Computed values

We ran the learned potential PET-MAD, at its own relaxed structure and not DFT's on Ga2Rh5B in Pbam and found that its MLIP-optimized volume is 13.07 Å^3/atom, its MLIP formation energy of the MLIP-relaxed structure is -0.454 eV atom⁻¹ and its MLIP hull distance at the MLIP-optimized geometry is 42 meV per atom.
We ran the learned potential PET-MAD, at its own relaxed structure and not DFT's on Pt4La7As6 in R3m and found that its MLIP-optimized volume is 25.77 Å^3/atom, its MLIP formation energy of the MLIP-relaxed structure is -1.546 eV atom⁻¹ and its MLIP hull distance at the MLIP-optimized geometry is 32 meV per atom.